Computed values

r2SCAN+rVV10//rev-vdW-DF2 predicts that adsorbed SiH2N(CH3)2 on Co/Si-terminated CoSi2(110) (remark: the same calculation in rev-vdW-DF2 missed its lab check) has a formation energy w.r.t. CH4(g) + NH3(g) + SiH4(g) + H2(g) of 0.22 eV. DFT (LDA) gives wurtzite Al0.67Sc0.33N with Zn on 4.17% of the cation sites and O on 4.17% of the anion sites (σ = 0, Al30Sc16Zn2N46O2 SQS (one configuration), homogeneous P reversal, wurtzite → h-BN-like → inverted wurtzite) a spontaneous polarization Ps (half the switched charge along c) of 102.5 μC/cm². HSE06 ΔSCF on r2SCAN geometries gives a hydroxyl's O at interstitial H (charge -1; with two electrons trapped on metals) in amorphous In-Ga-Zn oxide (In:Ga:Zn = 1:3:6) (remark: a learned potential made the glass; some sites may ionize in a larger cell; some sites include a lasting rearrangement of the glass; most sites are probably less stable than at charge +1) an O 1s XPS BE shift variability between sites (1 SD, n = 32) of 0.60 eV. DFT-HSE06 predicts that a pair made of a Ge-on-Ga substitution and a Fe-on-Ga substitution (GeGa–FeGa) in beta-Ga2O3 (charge 0, spin 2, on the Ga site with 4 O at a mean 1.84 Å and the Ga site with 6 O at a mean 2.00 Å, about C1 symmetry, nucleus: O with 2 Ga at 1.81 Å and 1 Fe at 2.00 Å, 2.0 Å from the atom with the most spin) has an isotropic ¹⁷O HFCC of -13.3 MHz, an electron–nuclear dipolar coupling constant T for ¹⁷O (A∥ = A_iso + 2T) of -1.17 MHz, a ¹⁷O quadrupolar coupling constant CQ of 5.87 MHz, a quadrupolar asymmetry parameter ηQ of 0.42, a net unpaired spin inside the atomic Voronoi polyhedron of 0.059 electrons and a local s-channel spin population (PAW-sphere projection) of 0.006 electrons. PBEsol (partly with r2SCAN force constants) + T-matrix and Boltzmann transport gives C at an interstitial site (C(i)) in bixbyite In2O3 (space group #206) (defect charge +4, concentration 1e20 cm⁻³, carrier-phonon scattering not included) (remark: the same calculation in r2SCAN missed its lab check on dopants that give free carriers; the defect's scattering is probably a little low) a lattice thermal conductivity (T = 300 K, boundary mean free path Λb = 20 nm) of 2.73 W/m-K, a lattice thermal conductivity (T = 300 K, boundary mean free path Λb = 100 nm) of 3.91 W/m-K and a lattice thermal conductivity (T = 300 K, boundary mean free path Λb = 1000 nm) of 6.12 W/m-K. DFT-r2SCAN predicts that an In atom (with a share of the trapped electrons; neighbours O at 2.09, 2.20 and 2.21 Å; nearest metal In at 2.80 Å; 2.71 Å from the defect) at interstitial H (charge -1; as a hydroxyl; nearest metals Ga at 2.3 Å, Ga at 2.6 Å, In at 2.7 Å, Ga at 2.8 Å and Ga at 3.1 Å) in In-Ga-O in the amorphous phase (In:Ga at. ratio 1:5) (remark: not checked against measurements; a learned potential made the glass; metals trap two of the electrons, and in HSE06 such forms are almost never as stable as charge +1; without the cell's charged background, about 0.2 eV higher per unit of positive charge; with the core hole its sign may differ) has an In 1s binding energy shift in the initial-state approximation, relative to the In mean in the pristine film of 0.04 eV and an In 1s BE shift (initial state only, same atom, defective minus pristine) of -0.12 eV. harmonic transition-state theory on r2SCAN+rVV10//rev-vdW-DF2 predicts that CH3CH2OH(ads) → CH3CH2O(ads) + H(ads) on Rh(111) at a PF3 precoverage of 3.0 nm⁻² (supercell area of 1.01 nm²) (remark: the same calculation in rev-vdW-DF2 missed its lab check on clean surfaces' barriers; any barrier to entering the layer is left out; the slab's lower magnetic state isn't used) has a log10 of the reactive sticking coefficient at 300 °C, neglecting site blocking by the layer of -0.9. DFT-r2SCAN gives the 12 O atoms (those within 4 Å of the defect) at interstitial H (charge -1; as H on metal; nearest metals Ga at 1.5 Å, Ga at 2.6 Å, Ga at 2.9 Å, In at 2.9 Å and Ga at 3.0 Å) in In-Ga-O in the amorphous phase (In:Ga at. ratio 1:1) (remark: not checked against measurements; a learned potential made the glass; usually not the lowest form at this charge; includes a lasting rearrangement of the glass; without the cell's charged background, about 0.2 eV higher per unit of positive charge) an average defect-induced change in the initial-state O 1s binding energy of the same atoms of -0.20 eV.